Crystal & Space group & Case & Method & Result & measured \\
\hline
lanthanum cobalt manganite (La₂CoMnO₆) & Pmma, No. 51 & - & DFT (r2SCAN) & theoretical density 6.93 g cm⁻³; energy relative to the most stable decomposition products 25 meV/atom; atomization energy per atom 6.09 eV/atom; density of states at the Fermi energy 0.10 per eV per atom & - \\
Ir₂KB₂ & I4/mmm, No. 139 & - & DFT (r2SCAN) & theoretical density 8.12 g cm⁻³; atomization energy per atom 5.83 eV/atom; density of states at the Fermi energy 0.24 per eV per atom & - \\
Cs3Tl3Bi2 & Cmcm & - & DFT (PBE) & total magnetic moment per atom 0.00 Bohr magnetons per atom & - \\
LuLiGe₂O₆ & R3, No. 146 & - & DFT (r2SCAN) & enthalpy of formation -2.43 eV/atom & - \\
Be₇Sc₆Si₅ & P-62m, No. 189 & - & DFT (PBE) & total magnetic moment per atom 0.00 Bohr magnetons per atom & - \\
GaLuSrO₄ & Pnma, No. 62 & - & DFT (r2SCAN) & total magnetic moment per atom 0.00 Bohr magnetons per atom & - \\
TlAgO2 & P63/mmc & - & DFT (r2SCAN) & theoretical density 8.75 g cm⁻³; density of states at the Fermi energy 0.14 per eV per atom & - \\
CuRb₃O₂ & P4₂/mnm, No. 136 & start: r²SCAN & GW (G0W0@r²SCAN) & calculated band gap 3.32 eV & - \\
AcPtSb & F-43m & - & optB86b-vdW & total magnetic moment per atom 0.00 Bohr magnetons per atom & - \\
PbPtTi & F-43m, No. 216 & - & DFT (r2SCAN) & total magnetic moment per atom 0.00 Bohr magnetons per atom & - \\
Fe2O3 & Pnma & - & DFT (PBE) & theoretical density 3.07 g cm⁻³; energy relative to the most stable decomposition products 27 meV/atom; atomization energy per atom 5.09 eV/atom & Fe2O3 (R-3c): density = 5.3 g/cm³ (native mineral), cohesive energy = 2403.8 kJ/mol (atomization enthalpy from thermochemical formation enthalpies) \\
GaSrLiN₂ & P2/m, No. 10 & - & DFT (r2SCAN) & calculated band gap 1.41 eV & - \\